Simulation summary

## Cd3As2O8 (P-1), on the lattice of Cu3As2O8
r2SCAN results
remark: without LO-TO splitting
highest-frequency Γ mode without LO–TO splitting: 987 1/cm

## CHf2N2Nb (Imm2)
SevenNet-l3i5 (machine-learned potential) results
formation energy per atom: -1.4 eV atom⁻¹